According to RPBE, a lone Ir adatom on an Si-doped Ir(111) surface (1/4 of top-layer sites substituted) (remark: not checked against measurements; probably depends on the cell's size; the added element's arrangement is assumed) has a barrier for exchange with a surface atom of 0.329 eV.

At the LAK on r2SCAN geometries level, an In atom (bonded to 5 O at 2.06 to 2.15 Å) in amorphous phase of In-Ga-Zn-O with 2:2:1 cation stoichiometry (defect-free, quenched sample 5) (remark: such values missed their lab check, which had only other elements; a learned potential made the glass) shows a quadrupole coupling C_Q of ¹¹⁵In of 161 MHz.

According to DFT-PBEsol, a single adatom of Mo on W(110) with one quarter of its top-layer sites taken by Au (remark: the same calculation in r2SCAN+rVV10 missed its lab check on metal adatoms; the added element's arrangement is assumed) has an adsorption energy from the free atom (negative if bound) of -6.206 eV.

According to transition-state theory on r2SCAN+rVV10, the reaction O-H* + Ta(NtBu)(NEt2)3 → O-Ta(NtBu)(NEt2)2* + HNEt2 (first ligand exchange) on hydroxylated (0001) surface of hexagonal La₂O₃ with 10.0 OH groups per nm² (1.20 nm² cell) (remark: this method missed its lab check on barriers; crowded by its periodic images) has a log10 of the rate constant of crossing the barrier in s⁻¹ (from the adsorbed state, 100 °C) of 9.5, a log10 of the rate constant of crossing the barrier in s⁻¹ (from the adsorbed state, 200 °C) of 10.2, a log10 of the rate constant of crossing the barrier in s⁻¹ (from the adsorbed state, 300 °C) of 10.6 and a log10 of the rate constant of crossing the barrier in s⁻¹ (from the adsorbed state, 400 °C) of 10.9.